## one Ta-for-Si substitution 6.1 Å deep in CoSi2(111) with Si termination
rev-vdW-DF2 results
remark: this method missed its lab check on pure metals; the thin clean slab is slightly more stable with its upper planes slid
substitution energy (Ta taken from solid Ta, Si returned to solid Si): 0.51 eV

## one Cl-for-Si substitution 1.5 Å deep in IrSi(011) with Si termination, cell edges b₀ < a₀ < c₀
BEEF-vdW on rescaled rev-vdW-DF2 geometries results
remark: the same calculation in rev-vdW-DF2 missed its lab check on pure metals; metastable, as the impurity lies over 1 eV lower away from the site
substitution energy (Cl taken from gaseous HCl minus ½ H2, Si returned to solid Si): 4.21 eV

## Al in place of one Ni atom 4.2 Å below the Al/Ni-terminated NiAl(110) surface
r²SCAN+rVV10 on rescaled rev-vdW-DF2 geometries results
remark: the same calculation in rev-vdW-DF2 missed its lab check on pure metals
substitution energy (Al taken from solid Al, Ni returned to ferromagnetic solid Ni): 1.69 eV

## Si-terminated C54-TiSi2(111) surface with one Si atom at 3.1 Å depth replaced by W, lattice constants ordered a < b < c
RPBE on rescaled rev-vdW-DF2 geometries results
remark: the same calculation in rev-vdW-DF2 missed its lab check on pure metals; the clean surface is partly reconstructed
substitution energy (W taken from solid W, Si returned to solid Si): 1.37 eV
segregation energy (from the like site 4.4 Å deep, negative if this site is favored): -0.52 eV

## substitutional Ni at the Co site 0.2 Å below the Al/Co-terminated CoAl(110) surface
rev-vdW-DF2 results
remark: this method missed its lab check on pure metals
substitution energy (Ni taken from ferromagnetic solid Ni, Co returned to ferromagnetic solid Co): -0.54 eV
segregation energy (from the like site 4.1 Å deep, negative if this site is favored): -0.50 eV

## Ga in place of one Al atom 4.7 Å below the Al(111) surface
BEEF-vdW on rescaled rev-vdW-DF2 geometries results
remark: the same calculation in rev-vdW-DF2 missed its lab check on pure metals
substitution energy (Ga taken from gaseous GaH3 minus 3/2 H2, Al returned to solid Al): -1.19 eV

## Si-terminated tetragonal WSi2(112) with one W atom 3.1 Å below the surface replaced by Cl, Cl displaced from the lattice site after relaxation
rev-vdW-DF2 results
remark: this method missed its lab check on pure metals
substitution energy (Cl taken from gaseous HCl minus ½ H2, W returned to solid W): 4.81 eV
segregation energy (from the like site 5.1 Å deep, negative if this site is favored): -1.01 eV

## P in place of one Ir atom in the top plane of the stepped Ir(211) surface
BEEF-vdW on rescaled rev-vdW-DF2 geometries results
remark: the same calculation in rev-vdW-DF2 missed its lab check on pure metals
substitution energy (P taken from gaseous PH3 minus 3/2 H2, Ir returned to solid Ir): -1.78 eV
segregation energy (from the like site 4.6 Å deep, negative if this site is favored): -2.95 eV

## Al in place of one Rh atom 2.2 Å below the Rh(111) surface
r²SCAN+rVV10 on rescaled rev-vdW-DF2 geometries results
remark: the same calculation in rev-vdW-DF2 missed its lab check on pure metals; the slab may have a lower magnetic state
substitution energy (Al taken from solid Al, Rh returned to solid Rh): -2.24 eV
segregation energy (from the like site 4.3 Å deep, negative if this site is favored): -0.49 eV

## Ag on Ta's site in amorphous Cu50Ta50, mean over sites
r2SCAN results
remark: not checked against measurements; a learned potential made the glass; only 2 sites gave a value
substitution energy (against bulk Ag and bulk Ta): 1.02 eV

## Sb in place of one Si atom 4.4 Å below the Si-terminated tetragonal MoSi2(112) surface
r²SCAN+rVV10 on rescaled rev-vdW-DF2 geometries results
remark: the same calculation in rev-vdW-DF2 missed its lab check on pure metals
substitution energy (Sb taken from gaseous SbH3 minus 3/2 H2, Si returned to solid Si): 0.48 eV

## Pt substituting for one Ru atom at a depth of 4.2 Å in Ru/Si-terminated RuSi(110) (CsCl structure)
r²SCAN+rVV10 on rescaled rev-vdW-DF2 geometries results
remark: the same calculation in rev-vdW-DF2 missed its lab check on pure metals
substitution energy (Pt taken from solid Pt, Ru returned to solid Ru): 0.91 eV